First-principles data

An O atom (bonded to 2 In and 1 Ga; 2.90 Å from the defect) at an O vacancy holding one H (charge +1; as H on metal; the missing O was bonded to 3 In and 1 Zn; nearest metals Zn at 2.0 Å, In at 2.0 Å, In at 2.7 Å, In at 3.1 Å and Ga at 3.3 Å) in a-InGaZnO4 (cooling rate 3 K/ps) was studied in DFT-r2SCAN (remark: not checked against measurements; a learned potential made the glass; without the cell's charged background, about 0.2 eV higher per unit of positive charge; with the core hole its sign may differ), where its initial-state O 1s binding energy relative to the average for oxygen in the defect-free film equals 0.03 eV and its initial-state O 1s core-level shift (CLS) from the same atom's binding energy in the pristine structure equals 0.19 eV.